| Crystal | System | Method | Remark | Result |
|---|---|---|---|---|
| α-cristobalite SiO2(101) slab terminated with NH2 at 4.9 groups/nm² | reaction N-H* + MoCl5 → N-MoCl4* + HCl, 1.63 nm² periodic slab, gas held at 10 Pa | transition-state theory on r2SCAN+rVV10 | this method missed its lab check on sticking probabilities; the adsorbed by-product has given its proton to another atom; the slab has a lower form; the surface is metastable, as it has a lower form | log₁₀ of the net reaction rate per surface site (s⁻¹) at 150 °C, side reactions ignored 4.1; log₁₀ of the net reaction rate per surface site (s⁻¹) at 250 °C, side reactions ignored 4.1; log₁₀ of the net reaction rate per surface site (s⁻¹) at 350 °C, side reactions ignored 4.1; log₁₀ of the net reaction rate per surface site (s⁻¹) at 450 °C, side reactions ignored 4.0 |
| amorphous Si3N4 film surface with NH2 and NH site densities of 4.3 and 4.3 nm⁻², respectively | reaction RuO4 → RuO4* (in which the surface's Si-N bond parts) at a full inhibitor layer of acetylacetone (enol) (bound by Hacac + NH2* → C5H7O2* + NH3; 3.4 per nm²), less one molecule per cell,, 1.16 nm² periodic slab, gas held at 10 Pa | transition-state theory on rev-vdW-DF2//r2SCAN+rVV10 | not checked against measurements; from a constrained structure, not a true saddle; its edge-sharing tetrahedra may be unusually reactive; one patch of a glass that a learned potential made; other bonds change too; the final products' energy is unknown; the slab has a lower form; with estimated vibrations | log₁₀ of the net reaction rate per surface site (s⁻¹) at 150 °C, side reactions ignored -46.1; log₁₀ of the net reaction rate per surface site (s⁻¹) at 250 °C, side reactions ignored -37.1; log₁₀ of the net reaction rate per surface site (s⁻¹) at 350 °C, side reactions ignored -31.0 |
| clean W(110) surface | reaction Ru(EtCp)2 → Ru(EtCp)* + EtCp* (Ru(EtCp)2 = bis(ethylcyclopentadienyl)ruthenium) at a full inhibitor layer of trimethoxy(propyl)silane (bound by Si(nPr)(OMe)3 → SiC5H13O2* + CH2O* + ½ H2; 2.0 per nm²), 1.48 nm² periodic slab, gas held at 10 Pa | transition-state theory on optB88-vdW//r2SCAN+rVV10 | not checked against measurements; a structure isn't fully relaxed; from a constrained structure, not a true saddle; includes a rearrangement of the surface; the final products' energy is unknown; the inhibitors move aside, over an unknown barrier; with estimated vibrations | log₁₀ of the net reaction rate per surface site (s⁻¹) at 150 °C, side reactions ignored -37.8; log₁₀ of the net reaction rate per surface site (s⁻¹) at 250 °C, side reactions ignored -30.7; log₁₀ of the net reaction rate per surface site (s⁻¹) at 350 °C, side reactions ignored -26.0 |
| a-Al2O3 with an OH site density of 7.2 sites/nm² | reaction [C6H4N3]* + Mo(CO)6 → [C6H4N3]Mo(CO)5* + CO at a full inhibitor layer of benzotriazole (bound by benzotriazole + OH* → C6H4N3* + H2O; 3.6 per nm²), 1.11 nm² periodic slab, gas held at 10 Pa | transition-state theory on HSE06-D3(BJ)//r2SCAN+rVV10 | not checked against measurements; one patch of a glass that a learned potential made; the slab has a lower form; with estimated vibrations | log₁₀ of the net reaction rate per surface site (s⁻¹) at 150 °C, side reactions ignored -16.0; log₁₀ of the net reaction rate per surface site (s⁻¹) at 250 °C, side reactions ignored -13.0; log₁₀ of the net reaction rate per surface site (s⁻¹) at 350 °C, side reactions ignored -10.9 |
| clean Ru(0001) surface | reaction Ta(NMe2)5 → C10H29N5Ta* + H* (by C-H scission; Ta(NMe2)5 = pentakis(dimethylamido)tantalum) at a full inhibitor layer of acetylacetone (enol) (bound by Hacac → C5H7O2* + ½ H2; 2.5 per nm²), less one molecule per cell,, 1.57 nm² periodic slab, gas held at 10 Pa | transition-state theory on r2SCAN+rVV10 | not checked against measurements; a product has no bond to the surface, and might desorb; assumes that the H is carried off; with estimated vibrations | log₁₀ of the net reaction rate per surface site (s⁻¹) at 150 °C, side reactions ignored 0.0; log₁₀ of the net reaction rate per surface site (s⁻¹) at 250 °C, side reactions ignored -1.2; log₁₀ of the net reaction rate per surface site (s⁻¹) at 350 °C, side reactions ignored -2.0 |
| amorphous HfO2 with 6.7 OH sites per square nanometer on which Ru(dmbd)(CO)3 has released CO to leave adsorbed Ru(dmbd)(CO)2 | reaction Ru(dmbd)(CO)2* + H2 → Ru(dmbd)(CO)(H2)* + CO, 1.19 nm² periodic slab, gas held at 10 Pa | transition-state theory on optB88-vdW//r2SCAN+rVV10 | not checked against measurements; a higher saddle may lie on the way; one patch of a glass that a learned potential made; the ligand could probably leave far faster unaided; the precursor's own reaction is doubtful; the saddle covers only part of the step; with estimated vibrations | log₁₀ of the net reaction rate per surface site (s⁻¹) at 150 °C, side reactions ignored -11.7; log₁₀ of the net reaction rate per surface site (s⁻¹) at 250 °C, side reactions ignored -8.4; log₁₀ of the net reaction rate per surface site (s⁻¹) at 350 °C, side reactions ignored -6.2; log₁₀ of the net reaction rate per surface site (s⁻¹) at 450 °C, side reactions ignored -4.6 |